1. Gd2MgBe2Si2O10 (P21/c): DFT (r2SCAN) formation energy from the elements -3.3 eV per atom
2. Li2Ag15GaBr18 (P31m), no spin: r²SCAN+D4 theoretical bandgap energy 1.2 eV
3. Mo3N3H (P321), (0001) surface: RPBE adsorption energy of atomic hydrogen at the GGA-RPBE level -0.27 eV
4. As16 Eu1 Ga14 Si1 (I-42m): DFT (r2SCAN) (remark: the magnetic order is undecided) magnetization M 0.2 μB/atom
5. TbSbTe (P4/nmm): r²SCAN+rVV10 formation energy from the elements -1.3 eV per atom
6. chalcopyrite zinc silicon diarsenide(110) surface, slab: large: the study of adsorption in HSE06 (starting from r²SCAN's structures) HSE06 ΔE_ads(H) -0.11 eV
7. L12 LuPt3 (Pm-3m): DFT (r2SCAN) formation energy from the elements -1.1 eV per atom
8. Rh1 Se1 Si1 (P2_1/c), hydrogen interstitial (H_i): r²SCAN, against HSE06's band edges position of the defect's donor level below E_CBM 0.19 eV, acceptor level above the VBM 0.92 eV, energy separation between the deepest defect level and the nearest band edge 0.19 eV, formation energy of interstitial H⁺ with the Fermi level at the valence band maximum 0.89 eV
9. gallium chromium telluride GaCr8Te16 (P-3m1): r²SCAN+rVV10 formation energy from the elements -0.4 eV per atom
10. Al2 As1 Be1 In1 Se4 (P1): r²SCAN+rVV10 formation energy from the elements -0.8 eV per atom
11. zirconium niobium oxide Zr3NbO (Pm-3m): DFT (r2SCAN) shear modulus of elasticity 65 GPa, E-modulus 170 GPa
12. barium tungsten oxide BaW2O7 (P-3): hybrid DFT (HSE06) theoretical Eg^dir 3.82 eV